formula & symmetry & case & functional & remark & result \\
\hline
cubic Mo$_{3}$Si & Pm$\bar{3}$n, No. 223 & Nb diffusion by exchange with a vacancy, substituting for Mo, as a complex with a vacant Mo site & r²SCAN & - & Bader charge on Nb in the most stable configuration 0.96 e; m_Nb, lowest-energy state 0 μ_B; ΔV$_{rel}$ (ground state) -3.7 Å^3; closest Nb-Mo contact in the lowest-energy structure 2.59 angstrom; closest Nb-Si contact in the lowest-energy structure 2.67 angstrom \\
Nb on Ta's site in amorphous TaC & - & mean over sites & r²SCAN & a learned potential made the glass & Nb Bader charge 1.38 e; Bader atomic volume of Nb 13.6 Å^3; magnetic moment on Nb 0 μ_B; nearest-neighbour distance from Nb 2.19 angstrom \\
cubic Ni$_{3}$Si & Pm$\bar{3}$m, No. 221 & Nb on the Ni site ($\mathrm{Nb_{Ni}}$) & r²SCAN & - & net Bader charge of niobium 1.18 e; magnetic moment on the Nb atom 0 μ_B; trace of the relaxation volume tensor 10.3 Å^3; closest Nb-Ni contact 2.50 angstrom; closest Nb-Si contact 2.64 angstrom \\
monoclinic HfO$_{2}$ & - & pair made of Nb on the Hf site and Si on the Hf site ($\mathrm{Nb_{Hf}}$–$\mathrm{Si_{Hf}}$), charge +1, atom: Nb with 7 O at 1.94 to 2.25 Å, part of the defect & r²SCAN & - & ground-state partial charge on niobium from Bader analysis 2.84 e \\
Nb adatom on free-standing 1H-MoSe$_{2}$ monolayer with a MoSe_3 vacancy cut from the upper face, one Mo removed with three of its Se neighbours & - & adatom binding site reached from the lower side & r2SCAN+rVV10 & - & Nb Bader charge 1.17 e; m$_{Hirshfeld}$(Nb) 0.05 μ_B; total magnetization 1 μ_B; shortest Nb–Se distance d$_{min}$ 2.49 angstrom; shortest Nb–Mo distance d$_{min}$ 3.03 angstrom \\
an extra Nb atom in amorphous Si3N4 & - & charge +3, mean over cells' lowest sites & r²SCAN & a learned potential made the glass; the guest binds to a flaw of the glass in some cells & Nb Bader charge 2.00 e; total magnetization 1 μ_B \\
Si(100)-(2×1) with one OH and one H coadsorbed on each dimer in a non-alternating arrangement along the row & - & Nb atom (bonded to 5 Cl, and to O of the surface) of intact adsorbed NbCl5, θ = 0.85 nm⁻² & r2SCAN on r2SCAN+rVV10 geometries & the surface is metastable, as it has a lower form; less sure, as electrons probably drifted into a level that the hole pulls down & Bader charge of Nb with the core hole (hole charge included) 2.10 e; adsorbate Bader electron gain in the core-hole state (overstates charge transfer) 0.72 \\